Computed values

trigonal ordered In0.25Ga0.75Te0.25Se0.75 (space group P3m1), P_Se (site 2 of 3), 1 in 12; PBE+D3(BJ) (remark: doubtful: the moment doesn't fit the electron count, so bands are partly filled on this k-mesh); computed HOMO-LUMO gap 0.000 eV
trigonal SnSSe (space group P-3m1), P_Se, under -0.8% of biaxial strain in the (0001) plane (on the ordered crystal's own axes), 1 in 8; HSE06 hybrid DFT; computed HOMO-LUMO gap 0.000 eV